Relaxed structures from a DFT study of Mg substituting for Sc at the Σ11 (113)[1-10] symmetric tilt grain boundary in L12 Al3Sc

They can include metastable forms and reference structures, such as a clean host or a free molecule. Learned potentials proposed many of the starting structures, and made any amorphous part.

A bicrystal and its third vector (Al132MgSc43), relaxed in r2SCAN:
176
Lattice="11.5587 0 -0.0008 -2.8897 9.5839 0.0005 -0.0019 0.001 27.6697" pbc="T T T"
Al 4.334 4.711 -0.001
Al 10.113 4.71 0
Sc 1.445 4.839 0.001
Sc 7.223 4.839 0
Al 0.031 9.57 0
Al 2.857 9.569 0.001
Al 5.811 9.572 0
Al 8.637 9.571 0
Al -0.011 2.577 1.354
Al 2.897 2.578 1.353
Al 5.769 2.578 1.355
Al 8.676 2.577 1.354
Al 1.443 7.409 1.385
Al 7.223 7.408 1.386
Sc -1.446 7.401 1.471
Sc 4.334 7.4 1.471
Sc 4.333 0.416 2.612
Sc 10.112 0.416 2.615
Al 1.443 0.471 2.559
Al 7.222 0.47 2.56
Al 0.008 5.195 2.553
Al 2.878 5.195 2.555
Al 5.788 5.194 2.555
Al 8.657 5.195 2.553
Sc 1.443 3.054 3.838
Al 4.333 3.052 3.81
Sc 7.223 3.052 3.838
Al 10.113 3.053 3.809
Al -0.001 7.849 3.853
Al 2.888 7.849 3.853
Al 5.778 7.847 3.851
Al 8.668 7.849 3.85
Sc -1.447 5.665 5.037
Sc 4.333 5.662 5.043
Al 7.224 5.669 5.05
Al -0.001 0.878 5.067
Al 2.886 0.877 5.068
Al 5.78 0.876 5.069
Al 8.667 0.877 5.067
Al 1.442 5.67 5.053
Al -0.004 3.496 6.307
Al 2.886 3.494 6.31
Al 5.779 3.493 6.309
Al 8.67 3.497 6.306
Al -1.446 8.276 6.311
Sc 1.443 8.288 6.314
Al 4.333 8.277 6.311
Sc 7.223 8.284 6.306
Sc 1.443 1.307 7.535
Al 4.333 1.319 7.544
Sc 7.223 1.311 7.534
Al 10.113 1.318 7.531
Al -0.004 6.094 7.533
Al 2.888 6.095 7.534
Al 5.779 6.095 7.536
Al 8.669 6.095 7.534
Al 1.448 3.919 8.793
Sc 4.333 3.933 8.796
Al 7.219 3.923 8.797
Sc 10.113 3.925 8.811
Al -0.001 8.716 8.776
Al 2.888 8.716 8.775
Al 5.78 8.717 8.769
Al 8.666 8.717 8.768
Al 0.004 1.743 9.994
Al 2.883 1.742 10.009
Al 5.782 1.741 10.007
Al 8.665 1.742 9.992
Al -1.446 6.536 10.031
Sc 1.442 6.535 9.993
Al 4.332 6.529 10.035
Sc 7.224 6.545 9.998
Sc -1.46 9.163 11.219
Sc 4.346 9.157 11.217
Al 0.016 4.39 11.29
Al 2.879 4.383 11.297
Al 5.787 4.386 11.297
Al 8.652 4.394 11.291
Al 1.445 9.12 11.273
Al 7.222 9.126 11.282
Mg 4.335 2.171 12.388
Sc 10.112 2.191 12.374
Al 1.46 2.18 12.461
Al 7.208 2.18 12.46
Al -0.003 7.014 12.479
Al 2.894 7.012 12.478
Al 5.767 7.006 12.484
Al 8.675 7.007 12.482
Al 0.029 0.024 13.836
Al 2.853 0 13.824
Al 5.81 0.002 13.825
Al 8.635 0.024 13.837
Sc 1.432 4.768 13.835
Sc 7.231 4.761 13.839
Al -1.447 4.873 13.835
Al 4.333 4.91 13.827
Al 1.429 2.186 15.211
Al 7.232 2.181 15.21
Al -0.02 7.009 15.189
Al 2.9 7.02 15.185
Al 5.766 7.026 15.185
Al 8.678 7.016 15.188
Sc 4.329 2.197 15.264
Sc 10.11 2.181 15.311
Al 0.005 4.395 16.384
Al 2.879 4.394 16.366
Al 5.782 4.391 16.368
Al 8.658 4.393 16.385
Al 1.441 9.133 16.374
Al 7.221 9.12 16.4
Sc -1.447 9.176 16.445
Sc 4.33 9.18 16.447
Al -1.448 6.539 17.642
Al 4.33 6.54 17.635
Al -0.001 1.742 17.685
Al 2.889 1.746 17.668
Al 5.773 1.747 17.668
Al 8.663 1.744 17.685
Sc 1.444 6.541 17.66
Sc 7.219 6.535 17.662
Al 1.441 3.925 18.875
Sc 4.331 3.929 18.863
Al 7.221 3.923 18.879
Sc 10.11 3.925 18.87
Al -0.001 8.718 18.893
Al 2.883 8.718 18.893
Al 5.778 8.714 18.898
Al 8.664 8.713 18.898
Sc 1.443 1.312 20.131
Al 4.331 1.318 20.133
Sc 7.218 1.311 20.131
Al 10.11 1.315 20.142
Al -0.002 6.097 20.132
Al 2.885 6.097 20.128
Al 5.776 6.096 20.131
Al 8.665 6.097 20.133
Al -0.002 3.499 21.364
Al 2.887 3.498 21.361
Al 5.775 3.497 21.362
Al 8.663 3.499 21.364
Al -1.448 8.277 21.356
Sc 1.441 8.285 21.362
Al 4.33 8.277 21.355
Sc 7.22 8.283 21.365
Al -0.001 0.879 22.601
Al 2.884 0.879 22.599
Al 5.778 0.879 22.599
Al 8.662 0.879 22.601
Sc -1.449 5.667 22.627
Al 1.441 5.671 22.618
Sc 4.331 5.667 22.623
Al 7.22 5.67 22.619
Sc 1.441 3.054 23.832
Sc 7.22 3.054 23.833
Al -0.003 7.85 23.817
Al 5.775 7.85 23.817
Al 2.885 7.85 23.816
Al 8.665 7.851 23.818
Al 4.331 3.057 23.857
Al 10.11 3.056 23.859
Sc 4.33 0.42 25.054
Sc 10.109 0.419 25.055
Al 1.441 0.472 25.109
Al 7.219 0.472 25.109
Al 0.006 5.197 25.116
Al 2.876 5.197 25.113
Al 5.785 5.197 25.115
Al 8.655 5.197 25.115
Sc -1.448 7.403 26.199
Sc 4.331 7.403 26.197
Al -0.012 2.58 26.315
Al 2.894 2.581 26.314
Al 5.766 2.581 26.315
Al 8.673 2.58 26.316
Al 1.442 7.41 26.282
Al 7.22 7.41 26.284

A bicrystal and its third vector (Al66MgSc21), relaxed in r2SCAN:
88
Lattice="5.7793 0 0.0001 2.8897 9.5839 0.0001 0.0003 0.0003 27.6388" pbc="T T T"
Al 4.335 4.699 0.001
Sc 7.224 4.833 0.003
Al 5.811 9.568 0.001
Al 8.637 9.568 0.003
Al 2.898 2.574 1.355
Al 5.77 2.573 1.355
Al 7.225 7.404 1.39
Sc 4.335 7.398 1.471
Sc 4.333 0.413 2.615
Al 1.444 0.467 2.565
Al 2.881 5.191 2.556
Al 5.788 5.191 2.557
Sc 1.445 3.05 3.842
Al 4.334 3.048 3.813
Al 2.887 7.845 3.854
Al 5.782 7.845 3.854
Sc 4.335 5.659 5.04
Al 2.889 0.876 5.067
Al 5.78 0.876 5.067
Al 7.224 5.669 5.053
Al 2.891 3.491 6.309
Al 5.778 3.491 6.309
Al 4.335 8.277 6.309
Sc 7.224 8.287 6.314
Sc 1.444 1.308 7.529
Al 4.334 1.32 7.544
Al 2.892 6.093 7.53
Al 5.778 6.093 7.53
Al 1.446 3.919 8.795
Sc 4.336 3.931 8.805
Al 2.889 8.718 8.768
Al 5.78 8.718 8.768
Al 2.879 1.741 10.004
Al 5.793 1.741 10.004
Al 4.335 6.526 10.029
Sc 7.224 6.546 9.98
Sc 4.334 9.142 11.202
Al 2.872 4.384 11.29
Al 5.8 4.384 11.29
Al 7.225 9.129 11.267
Mg 4.339 2.177 12.38
Al 1.449 2.171 12.472
Al 2.896 7.004 12.468
Al 5.774 7.004 12.469
Al 0.033 0.002 13.816
Al 2.857 0.002 13.815
Sc 1.445 4.777 13.83
Al 4.335 4.896 13.81
Al 1.443 2.182 15.198
Al 2.908 7.018 15.172
Al 5.761 7.018 15.172
Sc 4.333 2.185 15.253
Al 2.886 4.387 16.351
Al 5.783 4.387 16.351
Al 7.224 9.127 16.366
Sc 4.334 9.177 16.429
Al 4.335 6.538 17.62
Sc 7.225 6.534 17.636
Al 2.889 1.742 17.654
Al 5.778 1.742 17.654
Sc 4.334 3.924 18.844
Al 1.445 3.919 18.854
Al 2.886 8.712 18.873
Al 5.783 8.712 18.873
Sc 1.444 1.31 20.106
Al 4.334 1.312 20.115
Al 2.889 6.094 20.104
Al 5.782 6.094 20.104
Al 2.889 3.495 21.337
Al 5.78 3.495 21.338
Al 4.335 8.275 21.328
Sc 7.224 8.28 21.339
Al 2.887 0.877 22.573
Al 5.782 0.877 22.573
Sc 4.335 5.664 22.596
Al 7.225 5.668 22.591
Sc 1.445 3.049 23.804
Al 4.335 3.052 23.83
Al 2.888 7.846 23.789
Al 5.783 7.846 23.789
Sc 4.335 0.415 25.028
Al 1.445 0.468 25.078
Al 2.881 5.193 25.086
Al 5.79 5.194 25.086
Sc 4.335 7.4 26.171
Al 2.9 2.577 26.286
Al 5.77 2.577 26.285
Al 7.225 7.406 26.256
